DFT results

According to r²SCAN-D4//ωB97X-D3(BJ), the gas-phase electron-impact dissociative ionization Rh(CO) + e⁻ → Rh⁺ + CO + 2e⁻ (remark: not checked against measurements; an atom's spin-orbit lowering may be too small) has a thermochemical reaction threshold ΔE(0 K) of 10.12 eV.
At the PBE0-D3(BJ)//ωB97X-D3(BJ) level, gaseous RhHCl3I (remark: the singlet is spin-contaminated, so the true gap may be twice this; a species has a lower, rearranged form) shows a singlet energy relative to the triplet of 4.1 kJ mol⁻¹.
According to transition-state theory on r²SCAN+rVV10, the reaction HfI4 → HfI3* + I* at a full inhibitor layer of butylphosphonic acid (bound by BuPO3H2 → PC4H10O3* + ½ H2; 5.4 per nm²), less one molecule per cell, on clean W(110) (supercell area 1.48 nm², p_gas = 10 Pa) (remark: not checked against measurements; from a constrained structure, not a true saddle; the inhibitors move aside, over an unknown barrier; the product can fall back, so it assumes a further step that takes 1 s; the reference layer relaxed to a lower form; the top may be a constrained point on the way into the layer; with estimated vibrations) has a log10 of the net rate per site in s⁻¹ at 150 °C, for this reaction in the absence of competing ones of -20.1, a log10 of the net rate per site in s⁻¹ at 250 °C, for this reaction in the absence of competing ones of -19.0 and a log10 of the net rate per site in s⁻¹ at 350 °C, for this reaction in the absence of competing ones of -18.2.
At the ωB97M-V//ωB97X-D3(BJ) level, the gas-phase dissociative ionization e⁻ + SiMe(NMe2)3 → SiMe(NMe2)2⁺ + NMe2 + 2 e⁻ (remark: not checked against measurements) shows a thermochemical reaction threshold ΔE(0 K) of 9.28 eV.
According to r²SCAN+rVV10, a Cl atom (bonded to Si of the surface) of reacted SiCl2 (split into ClSi (on Ni and Si) and Cl (on Si)) on bare NiSi(010), in the setting Pnma, whose b is the shortest axis (coverage 0.89 per nm²) (remark: the thin slab distorts; the surface is metastable, as it has a lower form; other products may be lower) has a Cl–Si bond length to the surface of 2.09 Å and a height relative to the topmost heavy atom of the surface before adsorption of 2.0 Å.
According to r²SCAN+rVV10, a surface Si atom (bonded to 3 Si, and to C of the adsorbate; 0.4 Å below the adsorbate-free surface's top heavy atom; one of 4 alike) beside intact adsorbed pyrrole on bare Si(100), with buckled dimers (p(2×2)) (coverage 0.85 per nm²) has a shortest Si–Si bond of 2.31 Å, a maximum Si–Si bond length of 2.40 Å and an interatomic distance of the Si-C bond (substrate to adsorbate) of 1.99 Å.
According to PBEsol, the band of the bend of OH bonded to Si (mixed with the Si-O stretch of OH bonded to Si; motion of the slab's own bonds; the lower in wavenumber of 2 such; one mode per cell) at the reacting site before the step O-SiHCl2* + H2O → O-SiHCl(OH)* + HCl (earlier: SiHCl3 binds at O-H and loses Cl as HCl) on amorphous SiO2 surface with 4.1 OH groups per nm² (1.5 nm² surface cell) (remark: not checked against measurements; one small patch, and a learned potential made the glass; rough, from few k-points) has an integrated IR absorption intensity per cell, summed over both in-plane polarisations of 39 km/mol.
According to r²SCAN+rVV10+SOC, Au_S in free-standing monolayer 2H-MoS2 (remark: such values missed their lab check) has a (0/+1) CTL above the VBM of 0.66 eV, a (0/+1) CTL below the CBM of 1.07 eV, a (+1/0) charge transition level relative to the vacuum level of -5.47 eV, a (−1/0) CTL above the VBM of 1.61 eV, a (−1/0) CTL below the CBM of 0.12 eV and a (0/-1) charge transition level relative to the vacuum level of -4.52 eV.
According to ωB97X-D3(BJ), the transition state for the gas-phase silylation reaction Ti(CH3)Cl3 + Si2H6 → Ti(SiH3)Cl3 + SiH3CH3 (on the singlet surface) has an absolute frequency of the imaginary mode of 364 cm⁻¹, a length of the additional Ti-Si bond between the two reactants of 2.52 Å, a Mayer bond order of the additional Ti–Si bond between the two reactants of 0.58, a length of the additional Ti-H bond between the two reactants of 2.07 Å, a Mayer bond order of the additional Ti–H bond between the two reactants of 0.21 and a Hirshfeld fragment charge (first reactant) of -0.12 e.
According to r2SCAN, cubic GaAs in F-43m, #216 (fully relaxed (110)[1-10] shear deformation) has a d(Ga–As) of the most stretched bond at shear strain γ = 38.5% of 2.509 Å, a d(Ga–As) of the most stretched bond at shear strain γ = 42% of 2.515 Å, a d(Ga–As) of the most stretched bond at shear strain γ = 45.5% of 2.523 Å, a d(Ga–As) of the most stretched bond at shear strain γ = 49% of 2.531 Å and a d(Ga–As) of the most stretched bond at shear strain γ = 52.5% of 2.537 Å.
According to HSE06 on r²SCAN geometries, an In atom (neighbours O at 2.15, 2.16, 2.25, 2.34 and 2.42 Å; H at 1.79 Å; nearest metal Zn at 3.06 Å; 1.79 Å from the defect) at an O vacancy holding one H (charge -1; as H on metal; the missing O was bonded to 1 In, 1 Ga and 1 Zn; nearest metals In at 1.8 Å, Zn at 1.9 Å, Ga at 2.1 Å, In at 2.7 Å and In at 3.5 Å) in InGaZnO4 with an amorphous structure (remark: such values missed their lab check, which had only other elements; a learned potential made the glass; it may ionize in a larger cell; metals trap two of the electrons, and in HSE06 such forms are almost never as stable as charge +1) has a ¹¹⁵In quadrupolar coupling constant C_Q of -230 MHz and an asymmetry parameter η of the electric field gradient tensor of 0.55.
According to PBEsol ΔSCF on r²SCAN geometries, a zirconium interstitial in monoclinic ZrO2 (charge +4, atom: Zr with 7 O at 1.98 to 2.47 Å and 1 Zr at 2.69 Å, part of the defect) (remark: such values missed their lab check, which had only other elements) has a ΔBE(Zr 3d) vs. defect-free bulk of 0.33 eV.
According to rev-vdW-DF2//r²SCAN+rVV10, the reaction BuSH → SBu* + H* (by S-H scission; BuSH = butanethiol) on clean Co(0001) (surface cell area 0.84 nm²) (remark: r2SCAN+rVV10 missed its lab check on barriers) has a transition-state energy relative to the adsorbed state of 0.24 eV and a ΔE‡ relative to the separated reactants of -1.16 eV.
At the r2SCAN level, the (21-31) twin in hcp Ru with Ti atoms at the boundary (substitutional solute on the Ru site, 3.21 atoms nm⁻²) shows a shortest Ti–Ru interatomic distance of 2.50 Å, a Bader charge of the Ti solute of 1.46 e and a Δδ_n (normal expansion, relative to clean GB) of 0.08 Å.
According to transition-state theory with Eckart tunneling on CCSD(T)//ωB97X-D3(BJ), the vapor-phase conversion of Ir(CH2CHCH2)(CO)2 into IrH(CH2CHCH2)(NH2)(CO)2 via NH3 oxidative addition (remark: the same calculation in ωB97M-V missed its lab check on rates; may be far slower at low pressure; its basis overbinds saddles with such heavy atoms, so the barrier is probably too low) has a log10 of the high-pressure-limit rate constant (cm³ molecule⁻¹ s⁻¹) at 100 °C of -32.2, a log10 of the high-pressure-limit rate constant (cm³ molecule⁻¹ s⁻¹) at 200 °C of -28.3, a log10 of the high-pressure-limit rate constant (cm³ molecule⁻¹ s⁻¹) at 300 °C of -25.7 and a log10 of the high-pressure-limit rate constant (cm³ molecule⁻¹ s⁻¹) at 400 °C of -23.8.
According to r²SCAN+rVV10//rev-vdW-DF2, the reaction SiCH3* + H* → CH4* + Si* on Si-terminated ZrSi2(021) (axes c < a < b) (remark: the same calculation in rev-vdW-DF2 missed its lab check) has a transition-state energy relative to the separately adsorbed reactants of 2.62 eV.